Computed values

When SiIN(C(CH3)(NCH(CH3)2))(CH(CH3)2)* dissociation to SiI* + iPr-MeAMD* over the nickel-terminated (100) facet of δ-Ni2Si (lattice constants b < a < c) (iPr-amd: N,N'-diisopropylacetamidinate) is calculated with rev-vdW-DF2 (remark: the surface itself rearranges; the barrier may be too low, as DFT didn't follow the whole path), the d(N–Si) at the transition state for the bond being cleaved is 2.49 Å, the magnitude of the imaginary frequency at the transition state in the rigid-slab approximation is 74 cm-1, the net adsorbate charge at the transition state from Bader analysis is -0.16 e and the zero-point energy correction to the forward activation energy is -0.02 eV.
We ran rev-vdW-DF2 on the decomposition of adsorbed SiHN(C(CH3)(NCH(CH3)2))(CH(CH3)2) to adsorbed N,N'-diisopropylacetamidinate and adsorbed SiH on the silicon-terminated (111) surface of CoSi2 (iPr-amd: N,N'-diisopropylacetamidinate) and found that its d(N–Si) at the transition state for the bond being cleaved is 2.59 Å, its magnitude of the imaginary frequency at the transition state in the rigid-slab approximation is 70 cm-1, its net adsorbate charge at the transition state from Bader analysis is -0.36 e and its zero-point energy correction to the forward activation energy is -0.06 eV.
When the fragmentation of surface-bound SiHN(CH3)2 into N(CH3)2 and SiH adsorbates on ZrSi2(021) (Si as the terminating layer, unit cell edges c < a < b) is calculated with rev-vdW-DF2, the d(N–Si) at the transition state for the bond being cleaved is 2.53 Å, the magnitude of the imaginary frequency at the transition state in the rigid-slab approximation is 194 cm-1, the net adsorbate charge at the transition state from Bader analysis is -0.65 e and the zero-point energy correction to the forward activation energy is -0.04 eV.
We ran rev-vdW-DF2 on the dissociation of adsorbed SiCl2N(CH3)2 into adsorbed N(CH3)2 and SiCl2 on the Si-terminated Mo3Si(110) surface and found that its d(N–Si) at the transition state for the bond being cleaved is 2.80 Å, its magnitude of the imaginary frequency at the transition state in the rigid-slab approximation is 102 cm-1, its net adsorbate charge at the transition state from Bader analysis is -0.91 e and its zero-point energy correction to the forward activation energy is -0.06 eV.
When the fragmentation of adsorbed SiCl2N(CH3)2 into N(CH3)2 and SiCl2 adspecies on Si-terminated TiSi2(111), Strukturbericht C54 is calculated with rev-vdW-DF2, the d(N–Si) at the transition state for the bond being cleaved is 3.00 Å, the magnitude of the imaginary frequency at the transition state in the rigid-slab approximation is 127 cm-1, the net adsorbate charge at the transition state from Bader analysis is -0.90 e and the zero-point energy correction to the forward activation energy is -0.06 eV.
We ran rev-vdW-DF2 on SiIN(CH3)2* dissociation to N(CH3)2* + SiI* on Si-terminated WSi2(112) (tetragonal phase) and found that its d(N–Si) at the transition state for the bond being cleaved is 2.47 Å, its magnitude of the imaginary frequency at the transition state in the rigid-slab approximation is 28 cm-1, its net adsorbate charge at the transition state from Bader analysis is -0.74 e and its zero-point energy correction to the forward activation energy is -0.04 eV.
When the surface reaction SiHN(CH3)2_ads → N(CH3)2_ads + SiH_ads over Mo(111) is calculated with rev-vdW-DF2, the d(N–Si) at the transition state for the bond being cleaved is 2.52 Å, the magnitude of the imaginary frequency at the transition state in the rigid-slab approximation is 183 cm-1, the net adsorbate charge at the transition state from Bader analysis is -0.77 e and the zero-point energy correction to the forward activation energy is -0.06 eV.
When SiF2N(CH3)2(a) → N(CH3)2(a) + SiF2(a), NiSi(111), Ni/Si termination is calculated with rev-vdW-DF2, the d(N–Si) at the transition state for the bond being cleaved is 2.92 Å, the magnitude of the imaginary frequency at the transition state in the rigid-slab approximation is 68 cm-1, the net adsorbate charge at the transition state from Bader analysis is -0.61 e and the zero-point energy correction to the forward activation energy is -0.06 eV.
We ran rev-vdW-DF2 on the reaction SiHN(C(CH3)(NCH(CH3)2))(CH(CH3)2)* → iPr-amd* + SiH* on Co/Si-terminated CoSi(100) (iPr-amd: N,N'-diisopropylacetamidinate) and found that its d(N–Si) at the transition state for the bond being cleaved is 2.60 Å, its magnitude of the imaginary frequency at the transition state in the rigid-slab approximation is 52 cm-1, its net adsorbate charge at the transition state from Bader analysis is -0.31 e and its zero-point energy correction to the forward activation energy is -0.02 eV.
When the dissociation of adsorbed SiFN(CH3)2 into adsorbed N(CH3)2 and SiF on the Si-terminated NbSi2(10-12) surface is calculated with rev-vdW-DF2 (remark: the barrier may be too low, as DFT didn't follow the whole path), the d(N–Si) at the transition state for the bond being cleaved is 2.57 Å, the magnitude of the imaginary frequency at the transition state in the rigid-slab approximation is 85 cm-1, the net adsorbate charge at the transition state from Bader analysis is -0.81 e and the zero-point energy correction to the forward activation energy is -0.04 eV.
We ran rev-vdW-DF2 on SiN* → N* + Si* on Al-terminated Al3Ti(110) and found that its d(N–Si) at the transition state for the bond being cleaved is 2.47 Å, its magnitude of the imaginary frequency at the transition state in the rigid-slab approximation is 132 cm-1, its net adsorbate charge at the transition state from Bader analysis is -2.93 e and its zero-point energy correction to the forward activation energy is -0.02 eV.
We ran rev-vdW-DF2 on the reaction SiHN(CH3)2* → N(CH3)2* + SiH* on W(110) and found that its d(N–Si) at the transition state for the bond being cleaved is 2.83 Å, its magnitude of the imaginary frequency at the transition state in the rigid-slab approximation is 53 cm-1, its net adsorbate charge at the transition state from Bader analysis is -0.59 e and its zero-point energy correction to the forward activation energy is -0.05 eV.
We ran rev-vdW-DF2 on SiF3N(CH3)2* → N(CH3)2* + SiF3* on Si-terminated RhSi(011) (MnP-type, b < a < c) and found that its d(N–Si) at the transition state for the bond being cleaved is 1.88 Å, its magnitude of the imaginary frequency at the transition state in the rigid-slab approximation is 64 cm-1, its net adsorbate charge at the transition state from Bader analysis is -0.35 e and its zero-point energy correction to the forward activation energy is -0.02 eV.
We ran rev-vdW-DF2 on SiI2N(CH3)2* dissociation into N(CH3)2* + SiI2* on the silicon-terminated (210) surface of TiSi (b < c < a setting) (remark: the barrier may be too low, as DFT didn't follow the whole path) and found that its d(N–Si) at the transition state for the bond being cleaved is 2.93 Å, its magnitude of the imaginary frequency at the transition state in the rigid-slab approximation is 62 cm-1, its net adsorbate charge at the transition state from Bader analysis is -1.11 e and its zero-point energy correction to the forward activation energy is -0.03 eV.
When SiClN(CH3)2* dissociation to N(CH3)2* + SiCl* on Si-terminated MoSi2(112) (tetragonal phase) is calculated with rev-vdW-DF2, the d(N–Si) at the transition state for the bond being cleaved is 2.46 Å, the magnitude of the imaginary frequency at the transition state in the rigid-slab approximation is 58 cm-1, the net adsorbate charge at the transition state from Bader analysis is -0.75 e and the zero-point energy correction to the forward activation energy is -0.04 eV.
When the reaction SiH3N(C(CH3)(NCH3))(CH3)* → Me-amd* + SiH3* on Si-terminated NiSi2(111) (Me-amd: N,N'-dimethylacetamidinate) is calculated with rev-vdW-DF2 (remark: it probably has a faster way to split), the d(N–Si) at the transition state for the bond being cleaved is 1.87 Å, the magnitude of the imaginary frequency at the transition state in the rigid-slab approximation is 150 cm-1, the net adsorbate charge at the transition state from Bader analysis is -0.25 e and the zero-point energy correction to the forward activation energy is 0.00 eV.
We ran rev-vdW-DF2 on the elementary step SiHN(C(CH3)(NCH3))(CH3)* → SiH* + Me-amd* on the (10-11) surface of ruthenium (Me-amd: N,N'-dimethylacetamidinate) and found that its d(N–Si) at the transition state for the bond being cleaved is 2.18 Å, its magnitude of the imaginary frequency at the transition state in the rigid-slab approximation is 96 cm-1, its net adsorbate charge at the transition state from Bader analysis is 0.08 e and its zero-point energy correction to the forward activation energy is -0.01 eV.